a-InGaZnO4 (6.9 OH/nm²), band of the bend of OH bonded to Al (one mode per cell) at the reacting site after the step O-AlMe(OiPr)* + H2O → O-Al(OH)(OiPr)* + CH4 (earlier: AlMe2(OiPr) monomer binds at O-H and loses Me as CH4), slab model with a cell area of 1.2 nm²; rev-vdW-DF2 (remark: not checked against measurements; one small patch, and a learned potential made the glass; the product may have lower forms); IR intensity per cell from the dynamic dipole normal to the surface 87 km/mol
the reaction Mo(CH2CHCH2)Cp(CO)2* + H* → MoCp(CO)2* + CH3CHCH2* on Mo(111); optB88-vdW//rev-vdW-DF2 (remark: the same calculation in rev-vdW-DF2 missed its lab check; the saddle is only one stage's, and another may be higher; the barrier may be far too high, as the path may not begin at the reactant's lowest pose; DFT didn't follow the whole path); activation energy relative to the separately adsorbed reactants 1.19 eV